Computed values

| Compound | Symmetry | Method | Average nearest-neighbor distance at the 3-coordinate Se site [angstrom] |
|---|---|---|---|
| NbSnSe4 | C2/m, No. 12 | r2SCAN+D3(BJ) | 2.672 |
| HfSnSe4 | C2/m, No. 12 | r2SCAN+D3(BJ) | 2.695 |